Simulation summary

According to DD-r²SCAN, interstitial Si in beta-Si3N4 [P63/m] (net spin 1 μB at charge -3 and 0 μB at charge -4, in a metastable form at charge -4) (remark: an unsure charge correction; such values missed their lab check) has a PL FWHM (0 K, hole capture, initial charge -4) of 0.56 eV.